Calculated properties

Formula  System  Functional  Remark  Result
otherwise bromine-terminated Si(001) 2x1 surface  reaction SiH2Cl2(g) → SiHCl2* + H* (dissociative adsorption) at the two atoms of one dimer (bare Si and bare Si), lateral cell area of 2.36 nm²  r²SCAN+rVV10  not checked against measurements  adsorption energy prior to reaction, negative for binding -0.65 eV; overall reaction energy, from the separated reactants to the product -2.23 eV
hydroxylated α-cristobalite SiO2(101) with 4.9 single silanols per nm²  reaction O-SiH3* + H2O → O-SiH2(OH)* + H2 (co-reactant's ligand exchange; following O-H* + SiH3(NiPr2) → O-SiH3* + HNiPr2; the grafted Si is bonded to one O of the surface), lateral cell area of 1.63 nm²  rev-vdW-DF2//r²SCAN+rVV10  not checked against measurements  adsorption energy prior to reaction, negative for binding -0.66 eV; net reaction energy including product desorption, from separated reactants to separated products -1.27 eV; reaction energy for the lowest-energy site found, between separated reactants and separated products -1.34 eV; reaction energy from separated reactants to adsorbed products, before desorption -1.36 eV; ΔE_des of the gaseous product 0.09 eV